Computed values

crystal & theory & remark & forward activation barrier from the adsorbed reactant [eV] \\
\hline
Al(CH$_{3}$)$_{2}$ClF* → Al(CH$_{3}$)$_{2}$F* + Cl* on the Al-terminated Al$_{3}$Ta(110) surface & RPBE//rev-vdW-DF2 & - & 0.73 \\
loss of one F atom from adsorbed AlF$_{2}$ to the Ru(0001) surface, leaving AlF* and F* & RPBE//rev-vdW-DF2 & - & 1.05 \\
surface reaction Si$_{3}$H$_{8}$(ads) → SiH$_{3}$SiH$_{2}$SiH$_{2}$(ads) + H(ads) on C49-TiSi$_{2}$(021) with Si termination (lattice parameters a < c < b) & optB88-vdW//rev-vdW-DF2 & the same calculation in rev-vdW-DF2 missed its lab check; an adsorbate has partly split; the barrier may be too low, as DFT didn't follow the whole path & 0.22 \\
Zn–Br bond cleavage in adsorbed ZnBr on Mo(110), leaving Zn* and Br* & RPBE//rev-vdW-DF2 & - & 0.05 \\